Calculated properties

Task: estimate the DFT (r2SCAN) result for silver at a Σ = 19 (331)[1-10] symmetrical tilt boundary in an fcc copper bicrystal (most compressed Cu substitutional site, solute coverage 1/1.11 nm⁻²) (remark: this method missed its lab check).
Answer: solute segregation energy, referenced to a substitutional site in bulk Cu (negative values favour segregation) 0.18 eV